Crystal  Symmetry  Theory  Result
Ca3GaN3  P21/c  r2SCAN meta-GGA  density 3.78 g/cc; formation energy with respect to competing phases 41 meV/atom; E_coh 4.27 eV/atom
UNa5O5  C2/m  r2SCAN meta-GGA  density 4.60 g/cc; formation energy with respect to competing phases -34 meV/atom; E_coh 4.62 eV/atom
π-Al9FeMg3Si5  -  r2SCAN meta-GGA  density 2.89 g/cc; formation energy with respect to competing phases 32 meV/atom; E_coh 3.71 eV/atom; DOS at E_F 0.21 per eV per atom
Zr2Ni2Cu  Immm  r2SCAN meta-GGA  density 7.82 g/cc; formation energy with respect to competing phases 40 meV/atom; E_coh 5.27 eV/atom; DOS at E_F 0.75 per eV per atom
RaMg2Sb2  P-3m1  optB86b-vdW  density 5.16 g/cc; formation energy with respect to competing phases -97 meV/atom
Ti3MnSr4O12  R-3m  r2SCAN+U  density 5.26 g/cc; formation energy with respect to competing phases 0 meV/atom
GaZnCu2  Fm-3m  r2SCAN meta-GGA  density 8.55 g/cc; formation energy with respect to competing phases 39 meV/atom; E_coh 3.11 eV/atom; DOS at E_F 0.18 per eV per atom
HfIn2O5  Pnma  r2SCAN meta-GGA  density 7.91 g/cc; formation energy with respect to competing phases 109 meV/atom; E_coh 5.64 eV/atom